crystal; symmetry; method; result; experimental value
MgAlSbSe; R3m; r2SCAN+rVV10; "density 3.75 g/cm3; energy relative to the most stable decomposition products 61 meV per atom; cohesive energy (E_coh) 3.56 eV atom⁻¹"; -
BaMgTe2; Pnma; DFT-r2SCAN; "density 4.67 g/cm3; energy relative to the most stable decomposition products 33 meV per atom; cohesive energy (E_coh) 3.63 eV atom⁻¹"; -
ordered Mg0.5Zn0.5Te; I-42d; r2SCAN+rVV10; "density 4.66 g/cm3; energy relative to the most stable decomposition products 16 meV per atom; cohesive energy (E_coh) 2.89 eV atom⁻¹"; -
H2TeO4; P21/c; r2SCAN+rVV10; "density 4.98 g/cm3; energy relative to the most stable decomposition products -2 meV per atom; cohesive energy (E_coh) 3.69 eV atom⁻¹"; -
Ru2Nb3O10; P42/mnm; DFT-r2SCAN; "density 6.28 g/cm3; energy relative to the most stable decomposition products 14 meV per atom; cohesive energy (E_coh) 6.31 eV atom⁻¹; DOS at the Fermi level 0.20 per eV per atom"; -
BeGa23Nb5PO48; Cm; DFT-r2SCAN; "density 5.49 g/cm3; energy relative to the most stable decomposition products 55 meV per atom; cohesive energy (E_coh) 5.31 eV atom⁻¹"; -
Ti8TaSi15O47N; P1; r2SCANh; "density 3.43 g/cm3; energy relative to the most stable decomposition products 39 meV per atom"; -
Sr18Zn34Al3P35; P3m1; LAK; "density 4.29 g/cm3; energy relative to the most stable decomposition products 34 meV per atom"; -
Mg2SeS3; P21; r2SCAN+rVV10; "density 3.15 g/cm3; energy relative to the most stable decomposition products 43 meV per atom; cohesive energy (E_coh) 3.69 eV atom⁻¹"; -
1T-TaSe2; P-3m1; r2SCAN+D4; "density 8.35 g/cm3; DOS at the Fermi level 0.54 per eV per atom"; density 8.569 g/cm³ (1T)
Hf2V3Re; P63/mmc; DFT-r2SCAN; "density 11.80 g/cm3; cohesive energy (E_coh) 5.97 eV atom⁻¹; DOS at the Fermi level 1.209 per eV per atom"; -
CsPt3Ga4; P4/mmm; r2SCAN+rVV10; "density 9.33 g/cm3; energy relative to the most stable decomposition products 120 meV per atom; cohesive energy (E_coh) 4.37 eV atom⁻¹; DOS at the Fermi level 0.36 per eV per atom"; -
Sc2Hf5NbN8; P63/mmc; DFT-r2SCAN; "density 10.82 g/cm3; energy relative to the most stable decomposition products 19 meV per atom; cohesive energy (E_coh) 7.22 eV atom⁻¹; DOS at the Fermi level 0.19 per eV per atom"; -
Mn2FeAl; Pmma; DFT-r2SCAN; "density 6.03 g/cm3; energy relative to the most stable decomposition products 45 meV per atom; cohesive energy (E_coh) 3.82 eV atom⁻¹; DOS at the Fermi level 0.48 per eV per atom"; -
monazite-type NdAsO4; -; DFT-r2SCAN; "density 5.89 g/cm3; energy relative to the most stable decomposition products 9 meV per atom"; -
Cu2ZnSnTe3Se; Cm; r2SCAN+rVV10; "density 5.99 g/cm3; energy relative to the most stable decomposition products 42 meV per atom; cohesive energy (E_coh) 3.24 eV atom⁻¹; DOS at the Fermi level 0.02 per eV per atom"; -
Hf4Cu7ZnSi8; P-42m; DFT-r2SCAN; "density 8.46 g/cm3; energy relative to the most stable decomposition products 79 meV per atom; cohesive energy (E_coh) 4.91 eV atom⁻¹; DOS at the Fermi level 0.31 per eV per atom"; -
NaIrTl2H6; Fm-3m; DFT-r2SCAN; "density 7.84 g/cm3; cohesive energy (E_coh) 2.72 eV atom⁻¹"; -
K12BaY13SbS25; P1; DFT-r2SCAN; "density 3.26 g/cm3; energy relative to the most stable decomposition products 17 meV per atom; cohesive energy (E_coh) 4.88 eV atom⁻¹"; -
Al2(TeO3)3; P63/m; r2SCAN+rVV10; "density 4.96 g/cm3; energy relative to the most stable decomposition products 39 meV per atom; cohesive energy (E_coh) 4.80 eV atom⁻¹"; -
TbInSe2; R-3m; DFT-r2SCAN; "density 6.24 g/cm3; energy relative to the most stable decomposition products 36 meV per atom"; -
ZnRuP2O7; P21/c; r2SCAN+rVV10; "density 4.67 g/cm3; energy relative to the most stable decomposition products 110 meV per atom; cohesive energy (E_coh) 5.13 eV atom⁻¹"; -
Si3B2N6; I-43m; DFT-r2SCAN; "density 2.62 g/cm3; energy relative to the most stable decomposition products 218 meV per atom; cohesive energy (E_coh) 6.11 eV atom⁻¹"; -
Ba2SrGe2O7; I4/mmm; DFT-r2SCAN; "density 6.50 g/cm3; energy relative to the most stable decomposition products 141 meV per atom; cohesive energy (E_coh) 5.30 eV atom⁻¹"; -
K8Ba8IrNb7S32; Pm; DFT-r2SCAN; "density 3.34 g/cm3; energy relative to the most stable decomposition products 32 meV per atom; cohesive energy (E_coh) 4.64 eV atom⁻¹"; -
HfZrAgH3; P4/nmm; DFT-r2SCAN; "density 9.27 g/cm3; energy relative to the most stable decomposition products 38 meV per atom; cohesive energy (E_coh) 4.09 eV atom⁻¹; DOS at the Fermi level 0.29 per eV per atom"; -
Ba3TiO4(O2); I4/mcm; DFT-r2SCAN; "density 5.48 g/cm3; energy relative to the most stable decomposition products 57 meV per atom; cohesive energy (E_coh) 5.65 eV atom⁻¹"; -
LaNb3O9; Pnma; DFT-r2SCAN; "density 5.88 g/cm3; energy relative to the most stable decomposition products 0 meV per atom; cohesive energy (E_coh) 6.89 eV atom⁻¹"; -
RbCaAl3Si5O16; P-1; r2SCAN+rVV10; "density 2.79 g/cm3; energy relative to the most stable decomposition products 30 meV per atom; cohesive energy (E_coh) 6.39 eV atom⁻¹"; -
ordered FeSn0.0625Si0.9375O3; P1; r2SCAN+U; "density 4.18 g/cm3; energy relative to the most stable decomposition products 20 meV per atom"; -
ScTiN; P-3m1; DFT-r2SCAN; "density 4.19 g/cm3; cohesive energy (E_coh) 5.89 eV atom⁻¹; DOS at the Fermi level 0.605 per eV per atom"; -
Zn5Ga2O8; R3m; DFT-r2SCAN; "density 5.85 g/cm3; cohesive energy (E_coh) 4.14 eV atom⁻¹"; -